LDA run on Ta2WVO8 [P2/m, monoclinic] finished: mean bond length at the Ta site for 6-fold coordination = 2.011 Å
SCAN run on Mo2S3Se [Pm, monoclinic], ultrathin sheet, 2 layers thick (remark: doubtful) finished: E_vac − E_CBM = 4.99 eV
PW91 run on FeCoB2(010) surface [Pmc21, orthorhombic], 3.9 Å thick layer finished: magnetic moment = 0.76 μB/atom
PBEsol run on YAl3N4(11-20) surface [P3m1, trigonal], 6.5 Å thick layer (remark: doubtful: it includes the strain energy of another functional's geometry) finished: specific surface energy = 1.45 J m⁻²
PBEsol run on L10 TiAl(110) surface, 12.0 Å thick layer finished: density of states within about 0.2 eV of the Fermi energy = 0.953 states/eV per atom
HSE06 run on SnGe3Se2Te2 [Pm, monoclinic] finished: computed band gap E_g = 0.66 eV
PBE run on Ti2N(11-20) surface [R-3m, rhombohedral], 4.5 Å thick layer finished: work function = 3.19 eV
PBE+D3 run on Cd2HgS2Se [P3m1], neutral Hg-on-Se antisite, under +1.6% of biaxial strain in the (0001) plane (on the ordered crystal's own axes), 24-atom cell finished: computed maximum gap around the Fermi energy = 0.847 eV, computed electronic gap between occupied and empty levels = 0.169 eV
SCC-DFTB (tight binding) run on hcp Ag(0001) surface, 4.7 Å thick layer finished: specific surface energy = 1.03 J m⁻² [experiment: Ag (Fm-3m): mean surface energy 1.12 J/m² (at the melting point)]
PBEsol run on NbAl12 [Im-3], Zn substituting for Al, 1 in 24 finished: density of states within about 0.4 eV of the Fermi energy = 0.486 states/eV per atom
PBE run on B1 CaSe, substitutional arsenic impurity at the selenium site, on 1 of 16 sublattice sites finished: unit-cell parameter a = 5.969 Å, mean dopant–neighbour distance over the 6 closest atoms = 2.988 Å, volume change per atom = 0.231 %
PBE run on WTiC2 [P-6m2], (11-20) surface, 7.2 Å film finished: work function = 4.25 eV
PBE run on OsRuAs4 [P2/m, monoclinic] finished: unit-cell parameter a = 5.478 Å, b = 3.030 Å, lattice constant c = 6.246 Å
LDA run on LiAg2Ga [Fm-3m, cubic], substitutional mercury impurity at the gallium site, on 1 of 8 sublattice sites finished: density of states within about 0.4 eV of the Fermi energy = 0.268 states/eV per atom
PBE run on HfTiV2O8 [P2, monoclinic] finished: unit-cell parameter a = 5.430 Å, b = 5.442 Å, lattice constant c = 5.566 Å, calculated density = 5.273 g/cm³, average distance from each atom to its closest neighbor = 1.933 Å, β angle of the conventional unit cell = 119.1 deg
PBE run on cubic perovskite KNiF3 [Pm-3m], O substituting for F, 4.17% O (remark: not the ground state; doubtful: the moment doesn't fit the electron count, so bands are partly filled on this k-mesh) finished: computed electronic gap between occupied and empty levels = 0.000 eV